Simulation summary

- LaTi6O12 (space group C2/m): DFT-HSE06 formation energy -3.19 eV per atom
- monoclinic Ag2 O3 Se1 (space group P2₁/c): r2SCAN+rVV10 formation energy -0.59 eV per atom [experiment: formation enthalpy = -87.3 kcal/mol (298 K)]
- orthorhombic Ag2 O6 Sb1 Ta1 (space group Imma): r2SCAN+rVV10 formation energy -1.70 eV per atom
- LiGaI4 (space group P21/c): r2SCAN+rVV10 formation energy -0.84 eV per atom
- La5Fe2Ga (space group I4/mcm): DFT-r2SCAN formation energy -0.07 eV per atom
- orthorhombic S5 Ti1 Y2 (space group Pnma), no spin: r2SCAN+rVV10 formation energy -2.06 eV per atom
- trigonal Co1 Fe1 Ga1 (space group P-3m1): DFT-r2SCAN formation energy -0.14 eV per atom
- orthorhombic Co1 Cu1 Fe1 N4 Ni1 Sr2 (space group Pccm): DFT-r2SCAN formation energy -0.32 eV per atom
- chondrodite Mg₅Si₂O₈F₂: DFT-r2SCAN formation energy -3.22 eV per atom
- tetragonal Hg2 Mg10 Pb7 Sr2 (space group I4mm): DFT-r2SCAN formation energy -0.24 eV per atom
- tetragonal Mg5 S1 Te4 (space group I-4m2): r2SCAN+rVV10 formation energy -1.12 eV per atom
- orthorhombic Nb1 S4 V1 (space group Pmmn): r2SCAN+rVV10 formation energy -1.13 eV per atom
- MnCu2 (space group Pmma): DFT-r2SCAN formation energy -0.03 eV per atom
- cotunnite-type MnF₂: r2SCAN+U formation energy -2.90 eV per atom [experiment: MnF2 (P42/mnm): formation enthalpy = -190 kcal/mol (298 K)]
- ScSiBi4 (space group C2/m), no spin: r2SCAN+rVV10 formation energy -0.20 eV per atom
- rhombohedral Fe1 In2 Mn1 O6 (space group R3m): r2SCAN+U formation energy -1.87 eV per atom
- SrLaFe3O7 (space group P21): DFT-HSE06 formation energy -2.38 eV per atom
- Mn2CoSi3 (space group P21): DFT-r2SCAN formation energy -0.37 eV per atom
- Ti2VAl (space group P4/mmm): DFT-r2SCAN formation energy -0.26 eV per atom
- trigonal Co1 Pt1 Sn2 (space group P-3m1): DFT-PBEsol formation energy -0.35 eV per atom
- monoclinic Ca3 O1 S4 Ti1 (space group Cm): DFT-r2SCAN formation energy -2.36 eV per atom
- NiZn2Al (space group P4mm): DFT-r2SCAN formation energy -0.29 eV per atom
- Ti3TaC4 (space group P4/mmm): DFT-r2SCAN formation energy -0.95 eV per atom
- triclinic Cu2 Ni1 O5 Zn1 (space group P1): r2SCAN+U formation energy -0.97 eV per atom
- half-Heusler TiPdSb: r2SCAN+rVV10 formation energy -0.56 eV per atom
- trigonal Mn2 Pd3 Zr1 (space group P-3m1): DFT-r2SCAN formation energy -0.53 eV per atom
- orthorhombic Ge1 Pt1 S3 (space group Pnma): vdW-DF-cx formation energy -0.36 eV per atom
- trigonal Ga1 N2 Ti1 (space group P3m1): DFT-r2SCAN formation energy -0.91 eV per atom
- monoclinic Bi1 Ga1 Pt1 Se4 (space group C2/m), no spin: r2SCAN+rVV10 formation energy -0.47 eV per atom
- orthorhombic Ba1 Mg1 Sb2 (space group Pnma): r2SCAN+rVV10 formation energy -0.94 eV per atom
- rhombohedral Ba2 F24 P1 V3 (space group R3m): DFT-HSE06 formation energy -3.10 eV per atom
- orthorhombic As1 K3 S3 Te1 (space group Pnma): DFT-HSE06 formation energy -0.90 eV per atom